Simulation summary

At the r²SCAN+D3(BJ)-ATM level, the (100) surface of YPd2Zn4 in P42/mnm (11.0 Å film) shows a D(E) averaged from about 0.2 eV below to about 0.2 eV above EF of 0.444 states/eV per atom.
According to r²SCAN, a (112̄0)-oriented Pt₂CoRh surface in R3̄m (5.4 Å thick layer) (remark: doubtful) has a surface energy per unit area of 2.14 J/m^2.